Computed values

When β-AuSe in C2/m is calculated with optB86b-vdW, the energy per unit area required to peel a layer from the bulk is 27.7 meV Å⁻², the IP of the freestanding monolayer is 5.89 eV, the isolated-layer net areal moment density m/A is 0 μB per nm², the calculated minimum vertical gap of the isolated monolayer minus its band gap is 0.43 eV and the calculated band gap shift of the free-standing single layer relative to the bulk is 1.168 eV.
We ran r2SCAN+rVV10 on trigonal CoScCl in P-3m1, trigonal and found that its energy per unit area required to peel a layer from the bulk is 14.6 meV Å⁻², its IP of the freestanding monolayer is 4.54 eV, its isolated-layer net areal moment density m/A is 18.1 μB per nm², its calculated band gap shift of the free-standing single layer relative to the bulk is 0.00 eV and its work function difference ΔΦ between the two faces of a free-standing layer is 0.00 eV.